At the harmonic transition-state theory on rev-vdW-DF2 level, the reaction MoO2Br2* → MoO2Br* + Br* on Mo(110) precovered with 6.2 O per nm² (1.12 nm² cell) (remark: this method missed its lab check on clean surfaces' barriers; the layer rearranges into a higher form than its reference, and a lower one may exist; may be too fast, as any rise to the separated fragments isn't counted) shows a common logarithm of the reaction probability per surface collision from the gas phase at 300 °C, layer blocking not included of 0.0. At the harmonic transition-state theory on RPBE//rev-vdW-DF2 level, the reaction Rh(acac)3* → Rh(CH3C(O)CHC(CH2)O)(acac)2* + H* on Rh(111) precovered with 3.8 CO per nm² (1.57 nm² cell, acac: acetylacetonate) (remark: the barrier may be too high, as the path starts above the reactants' lowest state; any barrier to entering the layer is left out; may be too fast, as any rise to the separated fragments isn't counted) shows a common logarithm of the reaction probability per surface collision from the gas phase at 300 °C, layer blocking not included of -24.2. At the harmonic transition-state theory on optB88-vdW//rev-vdW-DF2 level, the reaction RuCp2* → Ru(cyclo[CCHCHCHCH])(Cp)* + H* on Ru(0001) precovered with 10.1 O per nm² (1.59 nm² cell) (remark: the same calculation in rev-vdW-DF2 missed its lab check on clean surfaces' barriers; the barrier may be too low, as DFT didn't follow the whole path; any barrier to entering the layer is left out; may be too fast, as any rise to the separated fragments isn't counted) shows a common logarithm of the reaction probability per surface collision from the gas phase at 300 °C, layer blocking not included of 0.0. At the harmonic transition-state theory on rev-vdW-DF2 level, the reaction (CH3)2NNH2* → N(CH3)2* + NH2* on Ir(111) precovered with 11.6 F per nm² (1.03 nm² cell) (remark: this method missed its lab check on clean surfaces' barriers; any barrier to entering the layer is left out; may be too fast, as any rise to the separated fragments isn't counted) shows a common logarithm of the reaction probability per surface collision from the gas phase at 300 °C, layer blocking not included of 0.0. At the harmonic transition-state theory on r²SCAN+rVV10//rev-vdW-DF2 level, the reaction SiH2I2* → SiH2I* + I* on Si-terminated PtSi(011) (axes b < a < c) precovered with 6.3 Cl per nm² (1.58 nm² cell) (remark: the same calculation in rev-vdW-DF2 missed its lab check on clean surfaces' barriers; the barrier may be too high, as the path starts above the reactants' lowest state; the layer rearranges into a higher form than its reference, and a lower one may exist) shows a common logarithm of the reaction probability per surface collision from the gas phase at 300 °C, layer blocking not included of -15.4. According to harmonic transition-state theory on rev-vdW-DF2, the reaction Al(CH3)2Cl* → Al(CH3)2* + Cl* on Al-terminated θ-CuAl2(001) precovered with 2.2 acac per nm² (1.83 nm² cell, acac: acetylacetonate) (remark: this method missed its lab check on clean surfaces' barriers; the layer has a lower arrangement that the search missed; the saddle has no imaginary mode on a rigid slab; the surface itself rearranges; any barrier to entering the layer is left out; may be too fast, as any rise to the separated fragments isn't counted) has a common logarithm of the reaction probability per surface collision from the gas phase at 300 °C, layer blocking not included of -0.6. According to harmonic transition-state theory on r²SCAN+rVV10//rev-vdW-DF2, the reaction MoH2Cp2* → MoHCp2* + H* on Si-terminated tetragonal MoSi2(112) precovered with 15.7 Si per nm² (1.65 nm² cell) (remark: the same calculation in rev-vdW-DF2 missed its lab check on clean surfaces' barriers; the barrier may be far too high, as the path may not begin at the reactant's lowest pose; the search may have missed a lower arrangement of the layer; the layer is metastable; may be too fast, as any rise to the separated fragments isn't counted) has a log10 of the reactive sticking probability at 300 °C of 0.0. At the harmonic transition-state theory on r²SCAN+rVV10//rev-vdW-DF2 level, the reaction Ti(N(CH3)2)2Cl2* → Ti(N(CH3)2)Cl2* + N(CH3)2* on Si-terminated C54-TiSi2(111) precovered with 17.6 Si per nm² (1.36 nm² cell) (remark: the same calculation in rev-vdW-DF2 missed its lab check on clean surfaces' barriers; the layer has a lower arrangement that the search missed; the saddle has no imaginary mode on a rigid slab; counts from the reactant's rearranged layer; the search may have missed a lower arrangement of the layer; DFT didn't follow the whole path) shows a log10 of the reactive sticking probability at 300 °C of -1.2. At the harmonic transition-state theory on optB88-vdW//rev-vdW-DF2 level, the reaction Ni(CO)4* → Ni(CO)3* + CO* on Al/Ni-terminated NiAl(110) precovered with 3.2 CH3 per nm² (0.94 nm² cell) (remark: the same calculation in rev-vdW-DF2 missed its lab check on clean surfaces' barriers; may be too fast, as any rise to the separated fragments isn't counted) shows a common logarithm of the reaction probability per surface collision from the gas phase at 300 °C, layer blocking not included of 0.0. According to harmonic transition-state theory on r²SCAN+rVV10//rev-vdW-DF2, the reaction RuCp2* → Ru(cyclo[CCHCHCHCH])(Cp)* + H* on Al-terminated RuAl(100) precovered with 22.3 Ru per nm² (1.61 nm² cell) (remark: the same calculation in rev-vdW-DF2 missed its lab check on clean surfaces' barriers; the barrier may be far too high, as the path may not begin at the reactant's lowest pose; the program warned about an electronic state; the search may have missed a lower arrangement of the layer; may be too fast, as any rise to the separated fragments isn't counted) has a log10 of the reactive sticking probability at 300 °C of 0.0. According to harmonic transition-state theory on RPBE//rev-vdW-DF2, the loss of one I atom from adsorbed AlHI2 to the Al/Ir-terminated IrAl(110) surface, leaving AlHI* and I* (remark: the barrier may be too low, as DFT didn't follow the whole path) has a log10 of the reactive sticking probability at 300 °C of 0.0. According to harmonic transition-state theory on RPBE//rev-vdW-DF2, the reaction SiH2I2* → SiH2I* + I* on Ni-terminated δ-Ni2Si(100) (axes b < a < c) (remark: it probably has a faster way to split) has a log10 of the reactive sticking probability at 300 °C of 0.0.